## Al₃Ga₃In₂Sb₈ (P1, #1), neutral Al vacancy (site 1 of 3), 32-atom supercell, elemental reference states
SCAN+rVV10 results
remark: doubtful: it includes the strain energy of another functional's geometry
formation energy: 2.3 eV